Simulation summary

## cubic CdS (110) with a tetragonal CdGeAs2 (110) overlayer
r2SCAN+rVV10 results
work of separation: 1.14 J/m²
shortest distance across: 2.35 Å
interface dipole: -0.22 eV

## orthorhombic Bi2GeO5 (100) covered by TiO2 (112) [I4_1/amd]
r2SCAN+rVV10 with HSE06 band edges results
valence offset (film less substrate): 0.16 eV

## trigonal HfTe2 (0001) contact on orthorhombic SrZnO2 (001)
r2SCAN+rVV10 with HSE06 band edges results
remark: this method failed a lab check: a barrier's change between two metals on one substrate
electron barrier: 2.25 eV
hole barrier: 1.60 eV

## Si0.6Sr0.4O1.6 on 4H-SiC
r2SCAN with hybrid band edges results
remark: a learned potential made the glass; this method failed a lab check: barrier for electrons
electron barrier: 2.098 eV

## P-6m2 TaN(11-20) on P-3m1 MgAl2C2(0001)
r2SCAN+rVV10 results
remark: this method failed a lab check: work of separation
work of separation: 2.94 J/m²

## Pt (111) in contact with rhombohedral trifluoride-type AlF3 (01−12)
r2SCAN+rVV10 with HSE06 band edges results
electron barrier: 2.60 eV

## Pt3Sn (111) in contact with BaO-terminated cubic perovskite-type BaTiO3 (001)
r2SCAN+rVV10 results
remark: the interface didn't stay intact; this method failed a lab check: a work of adhesion's change between two substrates
work of separation: 0.91 J/m²
work of adhesion (at most twice the metal's surface energy): 0.91 J/m²
contact angle: 118 degrees

## indium replacing silicon at the interface between Er3Si5(0001) and Si(111), 1.3×10¹⁴/cm²
r2SCAN results
remark: an idealized interface; this method failed its lab check
energy relative to the main interface site (in place of Si, in the interior of Er3Si5): -0.07 eV